Simulation summary

Q: What does PBEsol give for RhCu4Zn5 (P4/mmm)?
A: The formation energy is -0.2 eV per atom.

Q: What does HSE06 give for LiAg₃Lu₄Te₈ (P3̄m1)?
A: The formation energy is -1.1 eV per atom.

Q: What does r2SCAN give for MnIr₃ (Pm3̄m)?
A: The formation energy is -0.2 eV per atom.

Q: What does PBEsol give for Ag₂HgSeI₂ (Cmc2₁)?
A: The formation energy is -0.3 eV per atom.

Task: estimate the PBEsol result for Hf₄PdCu (P4/mmm).
Answer: formation energy -0.3 eV per atom

Q: What does r²SCAN+rVV10 give for Ni2Si (P-62m)?
A: The formation energy is -0.5 eV per atom.
Experiment gives Ni2Si (Pnma) a formation enthalpy of -33.5 kcal/mol (298 K).

Q: What does SCAN+rVV10 give for Ba₂MgAu (P4/mmm) (remark: doubtful: it includes the strain energy of another functional's geometry)?
A: The formation energy is -0.4 eV per atom.

Task: estimate the MACE-MPA-0 (machine-learned potential) result for LaYSc₂O₆ (Pmn2₁).
Answer: formation energy -3.7 eV per atom

Task: estimate the SevenNet-l3i5 (machine-learned potential) result for Ni₄Ag₅ (I4/mmm).
Answer: formation energy 0.2 eV per atom

Task: estimate the r2SCAN result for Ti₂Nb₃N₅ (C2/m).
Answer: formation energy -1.5 eV per atom

Task: estimate the PBEsol result for RbBeCl₃ (Cmc2₁).
Answer: formation energy -1.8 eV per atom

Q: What does HSE06 give for MgPt₄Ni₄ (I4/mmm) (remark: doubtful)?
A: The formation energy is -0.4 eV per atom.

Q: What does PBEsol give for Fe₂PtNi (R3̄m)?
A: The formation energy is 0.0 eV per atom.

Task: estimate the rev-vdW-DF2 result for HfZr₂Se₃S₃ (Cm).
Answer: formation energy -1.5 eV per atom

Task: estimate the TM result for AgNi₃In (C2/m) (remark: doubtful: it includes the strain energy of another functional's geometry).
Answer: formation energy 0.1 eV per atom

Task: estimate the r²SCAN+SOC result for Ba₄AgZn (P4/mmm).
Answer: formation energy -0.2 eV per atom

Q: What does PBEsol give for MgLaIr₂Ge₂ (P3̄m1)?
A: The formation energy is -0.6 eV per atom.

Task: estimate the HSE06 result for IrRh₂CoAl₄ (R3̄m) (remark: doubtful: it includes the strain energy of another functional's geometry).
Answer: formation energy -1.1 eV per atom

Q: What does PET-OMat-S (machine-learned potential) give for FePd₂Se₂ (Ibam)?
A: The formation energy is -0.3 eV per atom.

Q: What does BEEF-vdW give for a sheet of VSnPt₂Se₈ (C2/m) (1 ML) (remark: doubtful: it includes the strain energy of another functional's geometry)?
A: The formation energy is -0.3 eV per atom.

Q: What does PBEsol give for MnFe2Co (Pmm2)?
A: The formation energy is 0.1 eV per atom.

Task: estimate the LDA result for HfTeH2 (R3m) (remark: doubtful: it includes the strain energy of another functional's geometry).
Answer: formation energy -0.7 eV per atom

Q: What does r²SCAN+D3(BJ)-ATM give for Sr₂ZnPAs (Cmc2₁)?
A: The formation energy is -1.1 eV per atom.

Task: estimate the LDA result for CsKPb₂Br₆ (Amm2) (remark: doubtful: it includes the strain energy of another functional's geometry).
Answer: formation energy -1.5 eV per atom

Q: What does r²SCAN+SOC give for Y₃PtIn₅ (P6̄2m) (remark: doubtful: it includes the strain energy of another functional's geometry)?
A: The formation energy is -0.8 eV per atom.

Q: What does vdW-DF2 give for Al₈P₅Bi₃ (Pm) (remark: doubtful: it includes the strain energy of another functional's geometry)?
A: The formation energy is -0.4 eV per atom.

Q: What does HSE06 give for WPt₈ (I4/mmm) (remark: doubtful: it includes the strain energy of another functional's geometry)?
A: The formation energy is -0.2 eV per atom.

Task: estimate the optB88-vdW result for Ca4Bi4O8ICl3 (Cm) (remark: doubtful: it includes the strain energy of another functional's geometry).
Answer: formation energy -2.3 eV per atom

Q: What does r2SCAN give for ZrVO4 (C2/m)?
A: The formation energy is -3.1 eV per atom.

Q: What does WC give for Zn₂STe (I4̄2d) (remark: doubtful: it includes the strain energy of another functional's geometry)?
A: The formation energy is -0.6 eV per atom.

Q: What does vdW-DF3-opt1 give for Pb₈Se₃TeS₄ (Pm) (remark: doubtful: it includes the strain energy of another functional's geometry)?
A: The formation energy is -0.6 eV per atom.

Q: What does HSE06 give for CsNaCuP (P21/m)?
A: The formation energy is -0.4 eV per atom.